First-principles data

Ba3Zn3Ga in P-1, #2, Zr_Ba (7-fold site), substituted fraction x = 1/12 by DFT-r2SCAN → ΔE_sub 1.39 eV
Fe2Pd3Pt3 in Fmmm by GAM (remark: not the ground state) → ΔE_mix vs. Pm-3m FePd3 and Pm-3m FePt3 2.015 meV atom⁻¹
TaIr5 in Cmmm, #65, (010) surface plane, 17.4 Å thick film by WC (remark: doubtful: it includes the strain energy of another functional's geometry) → specific surface energy 2.96 J m⁻²
Sr2NH in R-3m, (11-20) surface, 13.2 Å film by PBEsol+D3(BJ) → EA 1.40 eV